Calculated properties

Formula, Space group, System, Theory, Remark, Specific surface energy [J m⁻²]
K2HgTe2, C2/m, "(010) surface, 10.6 Å film", r²SCAN+D3(BJ)-ATM, -, 0.19
orthorhombic AlNb5(010) slab, No. 65, 20.4 Å film, LDA, doubtful: it includes the strain energy of another functional's geometry, 2.88
Sc4Ag2ZnGa, R-3m, "(11-20) surface, 11.8 Å film", SOGGA, doubtful: it includes the strain energy of another functional's geometry, 1.43
tetragonal Al4Ni3Pt(100) slab, No. 139, 6.2 Å film, r²SCAN, -, 1.59
orthorhombic La3Pd(100) slab, No. 62, 7.2 Å film, SevenNet-l3i5 (machine-learned potential), -, 0.51
rhombohedral MgO3Pt(11-20) slab, No. 161, 10.3 Å film, MACE-MPA-0 (machine-learned potential), -, 1.51
orthorhombic AgPt5Zn6(010) slab, No. 65, 12.0 Å film, r²SCAN+SOC, doubtful: it includes the strain energy of another functional's geometry, 1.70
orthorhombic NTi2Zn(001) slab, No. 63, 4.1 Å film, MS-B86bl, doubtful: it includes the strain energy of another functional's geometry, 1.65
BaCaO2, Pnma, "(010) surface, 7.3 Å film", HSE06, -, 0.85
tetragonal Ag3Cu2(110) slab, No. 139, 7.9 Å film, MACE-MPA-0 (machine-learned potential), -, 0.92
K2GeF6, Fm-3m, "(110) surface, 11.6 Å film", LDA, doubtful: it includes the strain energy of another functional's geometry, 0.24
tetragonal AlGaS4Sr(100) slab, No. 125, 11.0 Å film, TM, doubtful: it includes the strain energy of another functional's geometry, 0.38
TaNbCrRu, P4mm, "(110) surface, 8.7 Å film", HSE06, doubtful: it includes the strain energy of another functional's geometry, 3.21
Zn2OS, I-42d, "(110) surface, 3.5 Å film", PBEsol, -, 0.46
tetragonal Ag7Cu(110) slab, No. 123, 6.1 Å film, PBEsol, -, 1.18
rhombohedral Mo3V4(0001) slab, No. 166, 12.4 Å film, PBEsol, -, 3.26